HSE run on CuAlSiTe4 (I-4, #82) finished: theoretical VBM–CBM gap = 1.10 eV
r2SCAN+rVV10 run on TlSbO2 (P21/m, #11) finished: E_f = -1.20 eV/atom
r2SCAN+rVV10 run on NbVO2F6 (Amm2) finished: magnetic moment = 0.00 μ_B/atom
RPBE run on MgCuAl (Imma), (101) surface finished: energy of hydrogen adsorption with the revised Perdew–Burke–Ernzerhof (RPBE) functional = 0.08 eV, RPBE adsorption energy of CH3 = 0.72 eV, DFT-RPBE adsorption energy of atomic hydrogen minus that of CH3 = -0.64 eV
r2SCAN+rVV10 run on AlB2-type ZrB2 finished: crystal density = 6.10 g cm⁻³, energy above the convex hull of competing phases = -371 meV atom⁻¹, energy of cohesion = 7.28 eV/atom, density of states at the Fermi level = 0.09 per eV per atom; vs observed: density 6.1 g/cm³ (pore-free), cohesive energy 7.11 eV per atom (hexagonal, atomization energy from thermochemical data at 298 K)
GGA-PBE run on CsAu2Ge2 (I4/mmm, #139), (103) facet finished: specific surface energy = 0.21 J m-2
r2SCAN+D4 run on ScOF (Pmmn, #59) finished: E_f = -4.07 eV/atom
HSE run on SrCaTi2O6 (Pmn21) finished: theoretical VBM–CBM gap = 3.78 eV
r²SCAN run on Li4Ca3Si2N6 (C2/m, #12) finished: theoretical VBM–CBM gap = 2.97 eV
r²SCAN run on SmNi2Si2 (I4/mmm) finished: crystal density = 7.06 g cm⁻³, energy above the convex hull of competing phases = -70 meV atom⁻¹, density of states at the Fermi level = 0.61 per eV per atom
GGA-PBE run on Ba2Pt2Zn (Immm) finished: crystal density = 9.16 g cm⁻³, energy above the convex hull of competing phases = 26 meV atom⁻¹, energy of cohesion = 3.86 eV/atom, density of states at the Fermi level = 0.65 per eV per atom
r2SCAN+rVV10 run on YAuTe2 (P-421m, #113) finished: magnetic moment = 0.00 μ_B/atom
r2SCAN+rVV10 run on Ba2AuO2I (I4/mmm, #139) finished: crystal density = 7.11 g cm⁻³, energy of cohesion = 4.64 eV/atom
r²SCAN run on Nd3CuAl5 (P-6, #174), NM calculation finished: average volume per atom = 22.1 A^3/atom
VASP (PBE) run on C center in GaN finished: energy of the defect level above the VB edge = 0.4524 eV, hole-capture barrier energy = 0.0951 eV, radiative electron capture coefficient = 1.56 10⁻¹³ cm³/s
HSE06+D3 run on HgSeSO7 (Pc) finished: E_f = -0.79 eV/atom
Our DFT code (PBEsol) run on HfO2: monoclinic HfO2 with 1 F, 3 O and 1 Si added, and 1 Hf removed, in charge state −1, structure 467b0a finished: E_rel (start = 0) = -0.16 eV
r²SCAN run on TiRh2Cu (P4/mmm), (101) surface finished: specific surface energy = 2.31 J m-2
HSE run on Li3CuO2 (Ibam, #72) finished: theoretical direct band gap = 3.22 eV
GGA-PBEsol run on TiV3MoAs4 (Cm, #8) finished: theoretical VBM–CBM gap = 0.00 eV
LDA run on rock-salt SnAs (Fm-3m), compare: structure finished: volume V calculated within the local density approximation (LDA) = 22.78 A^3/atom, energy of formation ΔE_f (DFT-LDA) = -0.089 eV/atom
r2SCAN+rVV10 run on Y2Se3 (Fddd, #70) finished: E_f = -2.19 eV/atom
HSE run on SrLu2O4 (Pnma, #62) finished: theoretical direct band gap = 5.29 eV
Our DFT code (PBEsol) run on Si: silicon with 1 N and 2 Si added, structure 77f625 finished: E_rel (start = 0) = 0.01 eV
VASP (HSE06 on PBE+U geometries) run on 6-nm-thick Ba-doped Ga23In13N36 finished: energy of the defect level above the VB edge = 1.027 eV, electron capture barrier height = 0.112 eV, log₁₀ of the SRH-limited carrier lifetime = -8.61 s, internal quantum efficiency under 1000 A/cm² injection = 23.4 %
r²SCAN run on Eu2O2Te (I4/mmm, #139) finished: crystal density = 7.27 g cm⁻³, energy above the convex hull of competing phases = 5 meV atom⁻¹, energy of cohesion = 5.15 eV/atom, density of states at the Fermi level = 1.03 per eV per atom
r²SCAN run on Nb10Ge7 (P-31m) finished: average volume per atom = 16.7 A^3/atom
GGA-PBE run on CsTh3Sb4 (R-3m, #166) finished: crystal density = 7.31 g cm⁻³, energy of cohesion = 4.58 eV/atom, density of states at the Fermi level = 0.37 per eV per atom
r2SCAN+rVV10 run on Nb2CS2 (P3m1, #156) finished: magnetic moment = 0.00 μ_B/atom
r2SCAN+rVV10 run on YAgTe2 (P-421m, #113) finished: crystal density = 6.40 g cm⁻³, energy above the convex hull of competing phases = 2 meV atom⁻¹, energy of cohesion = 4.21 eV/atom; vs observed: density 6.45 g/cm³ (tetragonal, AgGdTe2 type, X-ray)
HSE run on K2ZnO2 (Ibam) finished: theoretical direct band gap = 3.72 eV
VASP (PBEsol) run on cubic BN crystal with 10^19.2 beryllium atoms per cubic centimeter, grown at 825 °C and anion share 1 in a hydrogen ambient of 10^−3.5 bar and subsequently heat-treated at 575 °C (remark: hydrogen from H2 or its compound with the anion, whichever gives it the lower chemical potential) finished: log₁₀ of the valence-band hole concentration in cm⁻³ = 18.57, acceptor level above the valence band maximum = 0.174 eV, supersaturation expressed as a chemical potential difference = 0.640 eV